gaseous MoH2Cl3, name: trichlorodihydridomolybdenum by binary-encounter-Bethe (BEB) theory on G0W0 levels//ωB97X-D3(BJ) (remark: not checked against measurements) -> total electron-impact ionization cross section at 10 eV 0.0554 Å², total electron-impact ionization cross section at 12 eV 0.437 Å², total electron-impact ionization cross section at 15 eV 2.43 Å², total electron-impact ionization cross section at 20 eV 6.59 Å², total electron-impact ionization cross section at 30 eV 11.8 Å², total electron-impact ionization cross section at 50 eV 15.6 Å²
gaseous CClI3, name: chlorotriiodomethane by binary-encounter-Bethe (BEB) theory on G0W0 levels//ωB97X-D3(BJ) (remark: not checked against measurements) -> total electron-impact ionization cross section at 10 eV 0.277 Å², total electron-impact ionization cross section at 12 eV 2.37 Å², total electron-impact ionization cross section at 15 eV 6.21 Å², total electron-impact ionization cross section at 20 eV 11.7 Å², total electron-impact ionization cross section at 30 eV 18.0 Å², total electron-impact ionization cross section at 50 eV 21.7 Å²
gaseous TeI2, name: tellurium diiodide by binary-encounter-Bethe (BEB) theory on G0W0 levels//ωB97X-D3(BJ) (remark: not checked against measurements) -> total electron-impact ionization cross section at 10 eV 0.675 Å², total electron-impact ionization cross section at 12 eV 2.62 Å², total electron-impact ionization cross section at 15 eV 6.14 Å², total electron-impact ionization cross section at 20 eV 10.4 Å², total electron-impact ionization cross section at 30 eV 15.0 Å², total electron-impact ionization cross section at 50 eV 17.0 Å²
gaseous THF, name: tetrahydrofuran by binary-encounter-Bethe (BEB) theory on G0W0 levels//ωB97X-D3(BJ) (remark: not checked against measurements) -> total electron-impact ionization cross section at 10 eV 0.0187 Å², total electron-impact ionization cross section at 12 eV 0.239 Å², total electron-impact ionization cross section at 15 eV 1.30 Å², total electron-impact ionization cross section at 20 eV 3.90 Å², total electron-impact ionization cross section at 30 eV 8.06 Å², total electron-impact ionization cross section at 50 eV 11.7 Å²
gaseous ZrPh(OMe)3, name: trimethoxo(phenyl)zirconium by binary-encounter-Bethe (BEB) theory on G0W0 levels//ωB97X-D3(BJ) (remark: not checked against measurements) -> total electron-impact ionization cross section at 10 eV 0.667 Å², total electron-impact ionization cross section at 12 eV 2.41 Å², total electron-impact ionization cross section at 15 eV 6.03 Å², total electron-impact ionization cross section at 20 eV 13.4 Å², total electron-impact ionization cross section at 30 eV 23.8 Å², total electron-impact ionization cross section at 50 eV 32.5 Å²
gaseous Al(NMe2)3, name: tris(dimethylamido)aluminium by binary-encounter-Bethe (BEB) theory on G0W0 levels//ωB97X-D3(BJ) (remark: not checked against measurements) -> total electron-impact ionization cross section at 10 eV 0.859 Å², total electron-impact ionization cross section at 12 eV 1.98 Å², total electron-impact ionization cross section at 15 eV 4.68 Å², total electron-impact ionization cross section at 20 eV 11.1 Å², total electron-impact ionization cross section at 30 eV 20.5 Å², total electron-impact ionization cross section at 50 eV 27.8 Å²
gaseous TiOI, name: iodooxotitanium by binary-encounter-Bethe (BEB) theory on G0W0 levels//ωB97X-D3(BJ) (remark: not checked against measurements) -> total electron-impact ionization cross section at 10 eV 0.192 Å², total electron-impact ionization cross section at 12 eV 1.32 Å², total electron-impact ionization cross section at 15 eV 3.38 Å², total electron-impact ionization cross section at 20 eV 5.97 Å², total electron-impact ionization cross section at 30 eV 9.00 Å², total electron-impact ionization cross section at 50 eV 10.9 Å²
gaseous SiHI, name: iodosilylene by binary-encounter-Bethe (BEB) theory on G0W0 levels//ωB97X-D3(BJ) (remark: not checked against measurements) -> total electron-impact ionization cross section at 10 eV 0.239 Å², total electron-impact ionization cross section at 12 eV 1.34 Å², total electron-impact ionization cross section at 15 eV 3.39 Å², total electron-impact ionization cross section at 20 eV 5.99 Å², total electron-impact ionization cross section at 30 eV 8.84 Å², total electron-impact ionization cross section at 50 eV 10.1 Å²
gaseous MoCl5(thf), name: pentachloro(tetrahydrofuran)molybdenum by binary-encounter-Bethe (BEB) theory on G0W0 levels//ωB97X-D3(BJ) (remark: not checked against measurements) -> total electron-impact ionization cross section at 10 eV 0.0652 Å², total electron-impact ionization cross section at 12 eV 1.17 Å², total electron-impact ionization cross section at 15 eV 5.47 Å², total electron-impact ionization cross section at 20 eV 13.7 Å², total electron-impact ionization cross section at 30 eV 24.9 Å², total electron-impact ionization cross section at 50 eV 33.7 Å²
gaseous SnH3Ph, name: trihydrido(phenyl)tin by binary-encounter-Bethe (BEB) theory on G0W0 levels//ωB97X-D3(BJ) (remark: not checked against measurements) -> total electron-impact ionization cross section at 10 eV 0.237 Å², total electron-impact ionization cross section at 12 eV 1.18 Å², total electron-impact ionization cross section at 15 eV 3.75 Å², total electron-impact ionization cross section at 20 eV 8.25 Å², total electron-impact ionization cross section at 30 eV 14.4 Å², total electron-impact ionization cross section at 50 eV 18.8 Å²
gaseous Al(O2CH), name: (formato)aluminium by binary-encounter-Bethe (BEB) theory on G0W0 levels//ωB97X-D3(BJ) (remark: not checked against measurements) -> total electron-impact ionization cross section at 10 eV 0.354 Å², total electron-impact ionization cross section at 12 eV 0.854 Å², total electron-impact ionization cross section at 15 eV 1.79 Å², total electron-impact ionization cross section at 20 eV 3.42 Å², total electron-impact ionization cross section at 30 eV 5.78 Å², total electron-impact ionization cross section at 50 eV 7.71 Å²
gaseous Pt(OH)(acac), name: (acetylacetonato)(hydroxo)platinum by binary-encounter-Bethe (BEB) theory on G0W0 levels//ωB97X-D3(BJ) (remark: not checked against measurements) -> total electron-impact ionization cross section at 10 eV 0.562 Å², total electron-impact ionization cross section at 12 eV 1.85 Å², total electron-impact ionization cross section at 15 eV 4.30 Å², total electron-impact ionization cross section at 20 eV 9.48 Å², total electron-impact ionization cross section at 30 eV 17.0 Å², total electron-impact ionization cross section at 50 eV 23.5 Å²